DFT results

Dy2O3 in Ia-3, Cd on Dy's site, on the 8a site with 6 O neighbours at a mean 2.28 Å, with the pure elements as reservoirs; HSE06 (remark: the guest's 4f shell is frozen; not checked against measurements); defect formation energy E^f for a mid-gap Fermi level 6.74 eV; ground-state defect charge for E$_F$ − E$_V$ = E$_g$/2 -1 e; formation energy in the -1 charge state with the Fermi level at the valence band maximum 9.47 eV
the reaction N2H4* → 2 NH2* on Ru(0001) precovered with 5.9 O per nm², 1.02 nm² cell; harmonic transition-state theory on optB88-vdW//rev-vdW-DF2 (remark: the same calculation in rev-vdW-DF2 missed its lab check on clean surfaces' barriers); log10 k$_f$(200 °C) in s⁻¹ 10.0; log10 k$_f$(300 °C) in s⁻¹ 10.6; log10 k$_f$(400 °C) in s⁻¹ 10.9; base-10 logarithm of the per-site reverse rate constant in s⁻¹ at 300 °C and unit coverages 0.9
Cl/Rh(100) with 7.0 Cl atoms nm⁻² adsorbed on the originally clean surface, reaction Cl(g) → Cl(surface), surface unit cell of 1.15 nm²; RPBE//r2SCAN+rVV10 (remark: r2SCAN+rVV10 missed its lab check; r2SCAN+rVV10's magnetism here may be an artefact); average ΔE of reaction over the coverage range from zero to the present coverage -2.84 eV
clean MgO(100), Cl atom (in Cl3Si; bonded to Si; Cl-Si 2.03 Å; one of 2 alike) of the adsorbed product of the step Si2Cl6 → SiCl3* + SiCl3* (SiCl3 = trichlorosilyl), at a coverage of 0.71/nm²; r2SCAN on r2SCAN+rVV10 geometries (remark: the product may have lower forms); ground-state Bader charge of Cl -0.75 e; net Bader charge of the core-ionized chlorine atom, core-hole charge included -0.02 e; gain in QTAIM electron population of the adsorbate due to the core hole (exaggerates the charge transfer) 0.14